Computed values

crystal; system; functional; remark; result
near-interface H interstitial in SiO2/Si(001); Δz = 0.5 Å into Si from interface 1, 2 Si bonded in the +1 state, 1 Si in the -1 state; HISS; "one site in one model; its depth differs with its charge; the same calculation in HSE06 missed its lab check"; "transition level above valence band of Si (+1/0) 0.96 eV; transition level above valence band of Si (0/-1) 1.19 eV"
near-interface H interstitial in HfSiO4/Si(001); amorphous HfSiO4 against the lower Si(001) face, interface 2, 0.2 Å into the HfSiO4, with 1 O bond(s) at charge +1 and 1 Si bond(s) at charge -1; HISS; "one site in one model; the same calculation in HSE06 missed its lab check"; transition level above valence band of Si (0/-1) 1.06 eV